DFT results

LiCu3Ti2O6 (P63/mcm) by r2SCAN+U, of the electrons alone, at long wavelengths → birefringence 0.104, refractive index 2.504
Pb6ZrTe8 (Fm-3m) by r2SCAN, of the electrons alone, at long wavelengths → birefringence 0.000, refractive index 4.272